First-principles data

Within transition-state theory on optB88-vdW//r2SCAN+rVV10, the reaction O-H* + Mo(PhEt)2 → O-Mo(PhEt)(PhEt·H)* (Mo(PhEt)2 = bis(ethylbenzene)molybdenum) at a full inhibitor layer of bis(dimethylamino)dimethylsilane (bound by SiMe2(NMe2)2 + H* → SiC4H12N* + C2H7N; 1.8 per nm²) on amorphous Al2O3 with 7.2×10¹⁴ OH/cm² (surface cell area 1.11 nm², p = 10 Pa) (remark: not checked against measurements; a spectator ligand has slipped on or left its metal; an unconfirmed saddle; crowded by its periodic images; one patch of a glass that a learned potential made; the slab has a lower form; with estimated vibrations) is found to have a log10 of the forward rate constant from the adsorbed state (s⁻¹) at 250 °C of -17.1.
Within CCSD(T)//ωB97X-D3(BJ), the O-loss channel forming AlF2⁻ in DEA to gaseous AlOF2 (remark: not checked against measurements) is found to have an Eth (thermochemical, 0 K) of 2.55 eV.
Within LAK on r2SCAN geometries, an O atom (bonded to 4 In; 2.70 Å from the defect) at an O vacancy holding one H (charge +1; as H on metal; the missing O was bonded to 3 In and 1 Ga; nearest metals In at 2.2 Å, In at 2.2 Å, In at 2.3 Å, Ga at 2.4 Å and In at 3.1 Å) in amorphous In-Ga-Zn-O (In:Ga:Zn = 4:1:1) (remark: such values missed their lab check; a learned potential made the glass) is found to have an electric quadrupole coupling constant C_Q of the O-17 nucleus of -2.15 MHz.
Within optB88-vdW//rev-vdW-DF2, the reaction NbF5* + H* → NbF4* + HF* on Si-terminated NbSi2(10-12) (remark: this method puts whole depositions too far uphill) is found to have a reaction energy at infinite separation of the adsorbed species of 0.82 eV.
Within harmonic transition-state theory on r2SCAN+rVV10//rev-vdW-DF2, SiClI(ads) → SiCl(ads) + I(ads) on Si-terminated IrSi(011) (axes b < a < c) (remark: the same calculation in rev-vdW-DF2 missed its lab check on barriers; no saddle, as the path falls straight to the products) is found to have a log10 of the forward rate constant in s⁻¹ at 200 °C of 9.4, a log10 of the forward rate constant in s⁻¹ at 300 °C of 10.0, a log10 of the forward rate constant in s⁻¹ at 400 °C of 10.4 and a log10 of the reverse rate coefficient in s⁻¹ per surface site at 300 °C, for unit coverages of the reacting species of 10.4.
the elementary step C2H4* → 2CH2* on the Pt(111) surface was studied in optB88-vdW//rev-vdW-DF2 (remark: not checked against measurements), where its reaction energy at infinite separation of the adsorbed species equals 0.67 eV.
The point defect F(i) in silicon carbodiimide nitride (No. 41) was studied in DFT-HSE06 (remark: the guest may have taken a host atom's site), where its nearest-neighbour F–Si distance, charge state 0 equals 1.58 Å.
MoOCl4 adsorption on OH- and H-covered Si(100)-2×1, one OH and one H per dimer, all OH on the same side of the row (intact molecule, surface coverage 0.85 nm^-2) was studied in r2SCAN+rVV10 (remark: the gap nearly closes, so it's sensitive to the cell and method; at best metastable, as a reacted form is lower in r2SCAN+rVV10), where its shortest interfacial Mo-O bond, adsorbate Mo to substrate O equals 2.36 Å, its minimum H-bond length, surface O-H···Cl (H···acceptor distance) equals 2.28 Å, its maximum change in Mo–Cl bond length upon adsorption equals 0.111 Å and its maximum change in Mo–O bond length upon adsorption equals 0.001 Å.
Within r2SCAN+rVV10, the point defect S(N) in h-boron nitride is found to have a nearest-neighbour S–B distance, charge state 0 of 1.82 Å, an off-centre displacement of the S atom at charge 0 of 1.03 Å, a nearest-neighbour S–B distance, charge state -1 of 1.88 Å and an off-centre displacement of the S atom at charge -1 of 1.21 Å.
the formation of MoNCl3* and HCl* from Mo(HCl)NCl3* on the Mo/N-terminated (001) facet of β-phase Mo2N was studied in rev-vdW-DF2 (remark: this method missed its lab check; only an estimate, as no saddle converged), where its activation barrier relative to the adsorbed reactant equals 0.19 eV.
Within DFT-r2SCAN, one Cl atom captured by the Si monovacancy in titanium disilicide (No. 70) (remark: not checked against measurements) is found to have a log10 of the vacancy concentration per host atom required to trap 50% of the Cl at 100 °C of -65.3, a log10 of the vacancy concentration per host atom required to trap 50% of the Cl at 400 °C of -36.3 and a log10 of the vacancy concentration per host atom required to trap 50% of the Cl at 800 °C of -22.8.
The band of the symmetric N-H stretch of weakly hydrogen-bonded NH2 bonded to Si (2 modes per cell) at the reacting site before the step N-H* + SiMe3Cl → N-SiMe2Cl* + CH4 on β-Si3N4(0001) with 6.0 NH2/nm² and 6.0 NH/nm² (simulation cell of 1.5 nm²) was studied in r2SCAN+rVV10 (remark: such values missed their lab check in r2SCAN+rVV10), where its intensity-weighted harmonic frequency ΣI_iω_i/ΣI_i equals 3498 cm^-1 and its harmonic band position after H → D exchange equals 2529 cm^-1.
Within DFT-PBEsol, Ir_5 cluster on the clean MgO(100) surface (lowest-lying isomer found, unreacted with the support) (remark: the same calculation in r2SCAN+rVV10 missed its lab check; a larger cell may hold a lower, longer shape; the program warned about an electronic state) is found to have an energy gain per atom on clustering of isolated adatoms (positive if clustering is favorable) of 2.88 eV, a detachment energy of one atom to an isolated adatom of 3.78 eV, an energy per metal atom referenced to the bulk phase of the metal of 3.08 eV, an Eb = (E_slab + n E_atom − E_cluster/slab)/n of 5.29 eV and a fragmentation energy into adsorbed clusters of 3 and 2 atoms of 4.99 eV.
Within scalar-relativistic ωB97M-V, an isolated pair of neutral B and Rh atoms (lowest electronic state found, head-on collision, by centre-of-mass energy) (remark: not checked against measurements) is found to have a distance of closest approach r0 at E = 1 eV of 1.255 Å, a distance of closest approach r0 at E = 3 eV of 1.215 Å, a distance of closest approach r0 at E = 10 eV of 1.118 Å, a distance of closest approach r0 at E = 30 eV of 0.976 Å, a distance of closest approach r0 at E = 100 eV of 0.782 Å and a distance of closest approach r0 at E = 300 eV of 0.581 Å.
Within DFT-HSE06, the point defect Ga(Si) in 4H-silicon carbide (No. 186) (4H polytype, charge 0, spin 1/2, on the hexagonal site of Si, about C1 symmetry, nucleus: C with 3 Si at 1.85 to 1.87 Å and 1 Ga at 2.01 Å, 3.26 Å from the atom with the most spin) is found to have an isotropic HFCC for ¹³C of 10.4 MHz, a ¹³C anisotropic hyperfine parameter b (A∥ = a + 2b) of 13.5 MHz, a Voronoi spin population of the atom of 0.129 electrons, a net s-electron spin within the atom's projector augmented-wave sphere of 0.004 electrons and a p-orbital spin population in the atom's PAW sphere of 0.075 electrons.
gadolinium-doped Hf0.5Zr0.5O2 in the polar Pca2_1 phase, Gd on 6.25% of cation sites with compensating V_O on 1.56% of O sites (Hf15Zr15Gd2O63 SQS (one configuration), (111) film strained biaxially by -2%, collective polarization reversal with role reversal of polar and spacer layers) was studied in DFT-PBEsol (remark: the same calculation in r2SCAN+rVV10 missed its lab check; real films switch at far lower fields), where its ideal coercive field from the steepest point of the switching energy profile, forward equals 7.7 MV/cm and its backward-switching intrinsic Ec, from the steepest gradient of the energy–polarization path equals 6.0 MV/cm.
Within B3LYP-D4/C-PCM, the second transition state for Si–O bond breaking in aqueous SiO2 etching by H2O with the aid of NH3 (cluster model Si(OSiH3)(OH)2-OSiH3) (3 further explicit waters, etchant at 1 mol/L, associative path; at this point: Si-O breaks) is found to have a Si–O distance to the leaving group of 2.341 Å and an imaginary frequency (absolute value) of 198 cm^-1.
Within RPBE//rev-vdW-DF2, cyclo[CH(O)CH2CH2CHCHCH]* → chd* + O* on Ru(10-15) (chd: 1,3-cyclohexadiene) (remark: not checked against measurements) is found to have a reaction energy at infinite separation of the adsorbed species of -1.57 eV.
gaseous MoCpCl(CO)⁺ (doublet, cation of: carbonylchloro(cyclopentadienyl)molybdenum) was studied in PBE0-D3(BJ)//ωB97X-D3(BJ) (remark: a ground state's spin is unsure), where its ΔE_elec (quartet − doublet) equals 0.19 eV.
gaseous Ta(NtBu)Br2⁻ (singlet, anion of: dibromo(tert-butylimido)tantalum) was studied in PBE0-D3(BJ)//ωB97X-D3(BJ) (remark: a ground state's spin is unsure), where its ΔE_elec(triplet − singlet) equals 0.03 eV.
Within r2SCAN+rVV10, a 6-atom Ta cluster on graphene (lowest flat-lying form) is found to have a minimum Ta–Ta distance within the cluster of 2.50 Å, a closest contact with a surface C atom of 2.24 Å, a Q_Bader of the cluster of 3.02 e, a μ_spin(cluster), Hirshfeld of 1.8 μB and a metal–support adhesion energy of the whole cluster, with the free cluster held in its adsorbed shape (positive if bound) of 6.33 eV.
Within rev-vdW-DF2, the dissociation of SiBrCl3* into SiBrCl2* and Cl* on the Si-terminated TiSi(210) surface (lattice parameters b < c < a) (remark: not checked against measurements) is found to have a reaction energy at infinite separation of the adsorbed species of -1.80 eV.
Within r2SCAN+rVV10, Br/Cu(110) with 11.2 Br atoms nm⁻² adsorbed on the originally clean surface (cell area 0.72 nm²) (remark: a rebuilt layer, which a real surface needn't reach; from a provisional projection) is found to have a ⟨ICOHP⟩ of intact Cu–Cu back bonds, before modification, surface Cu sites taking up 1 added Br of -0.84 eV and a ⟨ICOHP⟩ of intact Cu–Cu backbonds, after modification, surface Cu with 1 added Br of -0.83 eV.
Within CCSD(T)//PBE0-D3(BJ), the gas-phase reaction RuCp(allyl)(CO) + NH3 → RuCp(NH2)(CO) + propene (remark: not checked against measurements; the barrier from the reactants' complex may be much higher) is found to have a single-step enthalpy of the transition state relative to separated reactants at 298 K of 109.7 kJ mol⁻¹.
Within B2GP-PLYP-D3(BJ)//ωB97X-D3(BJ), the gas-phase dissociative electron attachment e⁻ + SiCl2(NCO) → SiCl(NCO)⁻ + Cl (remark: not checked against measurements) is found to have an Eth (thermochemical, 0 K) of 1.68 eV.
An O atom (bonded to 4 Zn; 3.96 Å from the defect) at interstitial H (charge +1; as a hydroxyl; nearest metals Zn at 2.5 Å, Zn at 2.5 Å, Zn at 2.7 Å, Zn at 2.9 Å and Zn at 3.2 Å) in amorphous gallium zinc oxide with an atomic Ga:Zn ratio of 1:2 was studied in LAK on r2SCAN geometries (remark: such values missed their lab check; a learned potential made the glass; includes a lasting rearrangement of the glass), where its electric quadrupole coupling constant C_Q of the O-17 nucleus equals 2.15 MHz.
a free-standing ZrO2 slab (parent phase: tetragonal P42/nmc, orientation: (101), cation layers: 5) (1 adsorbed H2O per face per 45 Å² surface unit cell, indices based on a 3.6 × 3.6 × 5.2 Å unit cell) was studied in LDA on r2SCAN+rVV10 geometries (remark: not checked against measurements), where its relative energy ΔE taking the bulk m-phase (P21/c) and isolated H2O at 0 K as zero equals 262.0 meV per cation and its bulk energy difference ΔE, parent phase minus monoclinic (P21/c) phase equals 54.7 meV per cation.
vacant O site near the boundary between non-crystalline SiO2 and non-crystalline InGaZnO4 (model 2) (mixed Ga/In coordination (3 Ga, 1 In), 5.5 Å inside a-InGaZnO4 from interface 2) was studied in DFT-HSE06 (remark: one site in one model; one charge is only metastable; the glass itself may hold the carrier; not converged with the cell's size; a lower structure may be missing; this method missed its lab check; includes rebonding), where its ΔQ between the relaxed geometries of charge states +2 and 0 equals 18.8 amu^½ Å.
layered hexagonal phase of GaN containing zinc at 16.7% and hafnium at 16.7% of the cation sites, constrained to stay flat (0 GPa, Ga32Zn8Hf8N48 quasirandom supercell, single configuration) was studied in HSE06 on r2SCAN+rVV10 geometries (remark: not checked against measurements), where its energy difference from the wurtzite phase, E − E_wurtzite equals 283.1 meV per formula unit.
The point defect Ce(Al) in aluminum nitride (q = +1, n_def = 1 × 10²⁰ cm⁻³, no scattering by free carriers) was studied in PBEsol (partly with r2SCAN force constants) + T-matrix and Boltzmann transport (remark: the same calculation in r2SCAN missed its lab check on dopants that give free carriers), where its average mass-only phonon-defect scattering rate at 2 THz equals 3.8 ns⁻¹, its average mass-only phonon-defect scattering rate at 3 THz equals 46 ns⁻¹, its average mass-only phonon-defect scattering rate at 4 THz equals 390 ns⁻¹, its average mass-only phonon-defect scattering rate at 6 THz equals 90 ns⁻¹, its average mass-only phonon-defect scattering rate at 8 THz equals 65 ns⁻¹ and its average mass-only phonon-defect scattering rate at 12 THz equals 68 ns⁻¹.
Within PBE0-D3(BJ)//ωB97X-D3(BJ), the gas-phase dissociative ionization e⁻ + GeCl2(SMe2) → GeCl(SMe2)⁺ + Cl + 2 e⁻ (remark: not checked against measurements) is found to have an Eth (thermochemical, 0 K) of 10.30 eV.
Within r2SCAN-D4/SMD//B3LYP-D4, the aqueous oxidation of the Si-H bond of Si-H on the dimer of a nine-atom cage cut from Si(100) and capped with H (a cluster model of silicon) by HO2⁻ (stepwise oxidation mechanism, 3 additional explicit waters, etchant concentration 1 mol/L) (remark: this method missed its lab check; the change with temperature is unreliable) is found to have a log10 of the reaction rate per bond in 1/s from the Eyring equation at 80 °C with 1 M etchant of 6.1.